DFT results

Crystal, Space group, System, Theory, Result
β-molybdenum disilicide, -, I on the Si site (I_Si), DD-RSH-CAM, "shortest I–Mo bond length, q = +3 2.60 Å; magnitude of the I displacement from its lattice site for defect charge +3 0.01 Å; shortest I–Mo bond length, q = +2 2.61 Å; magnitude of the I displacement from its lattice site for defect charge +2 0.01 Å; shortest I–Mo bond length, q = +1 2.62 Å; magnitude of the I displacement from its lattice site for defect charge +1 0.03 Å"
2H-MoS2, P63/mmc, I on S's site, HSE06 hybrid DFT, "shortest I–Mo bond length, q = 0 2.73 Å; magnitude of the I displacement from its lattice site for defect charge 0 0.41 Å; shortest I–Mo bond length, q = -1 2.82 Å; magnitude of the I displacement from its lattice site for defect charge -1 0.44 Å"